Calculated properties

crystal, space group, case, functional, remark, calculated E_gap [eV], measured
monoclinic HfZr₂S₆, "C2/m, #12", -, WC, -, 0.92, -
trigonal In₂GaAs₃, "P3m1, #156", in the unit cell of In₂GaP₃, HSE06, -, 0.92, -
tetragonal zirconia, -, +1.5% [100]/[001] shear strain, SCAN, -, 4.58, "unstrained ZrO2 (tetragonal, P42/nmc): band gap = 5.8 eV"
orthorhombic HfVN₂, "Pmmn, #59", -, HSE06, not the ground state; doubtful, 0.00, -
InGaAl3N5, R3m, -, r2SCAN, -, 1.50, -
zinc-blende CdTe, F-43m, "+2% biaxial strain in the (110) plane, other dimensions held", PBEsol, -, 0.47, "unstrained CdTe (zinc blende, F-43m): band gap = 1.5 eV"
BaSrMgB2S6, Cm, -, HSE06, -, 2.61, -
monoclinic V₄Se₄Br₃Cl, "Cm, #8", -, HSE06+D3(BJ), -, 1.12, -